Calculated properties

vdW-DF gives VCrSi2 in P21 a density of states within about 0.2 eV of the Fermi level of 0.798 states/eV per atom, a shear modulus (Hill average) of 89.69 GPa and a Young's modulus (Hill average) of 228.0 GPa.

PBEsol predicts that ZrSn3O6 in P4/mmm has a formation energy of -1.90 eV per atom.